Simulation summary

Formula; Method; Remark; Result; expt.
cubic ScPd3(110) on top of cubic InSb(110); r²SCAN+rVV10; this method failed a lab check: work of separation; ideal work of separation (W_sep) 2.58 J/m²; -
trigonal Rb2PtC2(10-10) on top of tetragonal ZrO2(100); r²SCAN+rVV10; -; "ideal work of separation (W_sep) 0.62 J/m²; shortest nearest-neighbour distance across the interface 2.69 Å; potential step due to the interface dipole -1.92 eV"; -
tetragonal CdSnAs2(110) on top of cubic AlSb(110); r²SCAN+rVV10; -; "ideal work of adhesion 1.47 J/m²; smallest atom-to-atom distance between the two slabs 2.43 Å; interface dipole barrier 0.02 eV"; -
cubic LaS(100) on top of cubic Mg2Sn(111); r²SCAN+rVV10; this method failed a lab check: work of separation; ideal work of separation (W_sep) 0.98 J/m²; -
P4/nmm WO3(001) on Pna21 MgGeN2(010); r²SCAN+rVV10; -; "ideal work of separation (W_sep) 1.04 J/m²; shortest nearest-neighbour distance across the interface 2.03 Å; potential step due to the interface dipole 0.46 eV"; -
P-3m1 Ge2Sb2Te5(0001) on P63mc BeO(11-20); r²SCAN+rVV10; -; "ideal work of separation (W_sep) 0.26 J/m²; shortest nearest-neighbour distance across the interface 3.26 Å; potential step due to the interface dipole -0.05 eV"; -
P21/c MoO2(010) on P-3m1 MgO2H2(0001); r²SCAN+rVV10; this method failed a lab check: work of separation; ideal work of separation (W_sep) 0.27 J/m²; -
P63/mmc LiO(11-20) on Fd-3m Si(110); r²SCAN+rVV10; -; "ideal work of separation (W_sep) 5.38 J/m²; shortest nearest-neighbour distance across the interface 1.64 Å; potential step due to the interface dipole -2.75 eV"; -
rhombohedral CdCl2(0001) on top of tetragonal CaMoO4(112); r²SCAN+rVV10; -; "ideal work of separation (W_sep) 0.25 J/m²; shortest nearest-neighbour distance across the interface 2.54 Å; potential step due to the interface dipole 0.24 eV"; -
cubic LaSn3(110) on top of cubic HoTl(110); r²SCAN+rVV10; -; "ideal work of separation (W_sep) 1.68 J/m²; shortest nearest-neighbour distance across the interface 3.03 Å; junction contact potential 0.46 eV"; -
tetragonal InGaSb2(112) [zincblende (110)] on top of tetragonal ZrSiO4(110); r²SCAN+rVV10; -; "ideal work of separation (W_sep) 0.43 J/m²; shortest nearest-neighbour distance across the interface 2.06 Å; potential step due to the interface dipole 0.02 eV"; -
P63/mmc Co(0001) on P63/mmc Hf2S(0001); r²SCAN+rVV10; -; "ideal work of separation (W_sep) 4.54 J/m²; shortest nearest-neighbour distance across the interface 2.48 Å; junction contact potential 0.40 eV"; -
cubic Co2MnSi(111) on top of rhombohedral Bi2Te3(0001); r²SCAN+rVV10; this method failed a lab check: work of separation; ideal work of separation (W_sep) 1.97 J/m²; -
R-3m Sb(0001) on Fm-3m K2Se(110); r²SCAN+rVV10; this method failed a lab check: work of separation; ideal work of separation (W_sep) 0.35 J/m²; -
Cu(111) on N-ended TaN(11−21) (ε-TaN structure); r²SCAN+rVV10; -; "separation work 2.41 J/m²; W_ad (capped at 2γ_metal) 2.41 J/m²; Young contact angle θ_Y 73 °; film–substrate separation 1.23 Å"; -
trigonal Mg3Nb6O11(11-20) on top of rhombohedral GeTe(11-20); r²SCAN+rVV10; -; "ideal work of separation (W_sep) 1.31 J/m²; shortest nearest-neighbour distance across the interface 1.86 Å; potential step due to the interface dipole -0.69 eV"; -
orthorhombic Li2PdO2(001) on top of orthorhombic PbZrO3(011); r²SCAN+rVV10; -; "ideal work of separation (W_sep) 1.06 J/m²; shortest nearest-neighbour distance across the interface 1.87 Å; potential step due to the interface dipole -1.09 eV"; -
bilayer As2S3 (group 2); r²SCAN+rVV10; -; "work of adhesion (W_ad) 0.257 J/m²; shear stiffness 8.8 GPa/nm; interlayer gap between outermost atomic planes 2.406 Å"; -
Al(001) on BN(0001) (layered boron nitride structure); r²SCAN+rVV10; this method failed its lab check; "separation work 0.30 J/m²; W_ad (capped at 2γ_metal) 0.30 J/m²; Young contact angle θ_Y 139 °"; Al on BN (cubic): work of adhesion = 0.943 J/m² (polycrystal, liquid metal, high pressure high temperature contact, from solidified droplets, wetting angle)
rhombohedral Ba3W2O9(01-12) on top of SiO2(100) [I-42d]; r²SCAN+rVV10; -; "ideal work of separation (W_sep) 1.12 J/m²; shortest nearest-neighbour distance across the interface 1.64 Å; potential step due to the interface dipole -1.19 eV"; -
tetragonal HfSiS(001) on top of rhombohedral CdCN2(01-12); r²SCAN+rVV10; this method failed a lab check: work of separation; ideal work of separation (W_sep) 0.67 J/m²; -
CoO-terminated PtCoO2(01−11)–Pt(001) interface; r²SCAN+rVV10; -; "separation work 2.91 J/m²; W_ad (capped at 2γ_metal) 2.91 J/m²; Young contact angle θ_Y 80 °; film–substrate separation 1.29 Å"; -
tetragonal CuGaTe2(103) on top of tetragonal AgInSe2(103), coincidence cell 2; r²SCAN+rVV10; -; "ideal work of adhesion 1.32 J/m²; smallest atom-to-atom distance between the two slabs 2.42 Å; interface dipole barrier -0.60 eV"; -
hexagonal Ni3N(10-11) on top of hexagonal MoSe2(0001); r²SCAN+rVV10; this method failed a lab check: work of separation; ideal work of separation (W_sep) 1.53 J/m²; -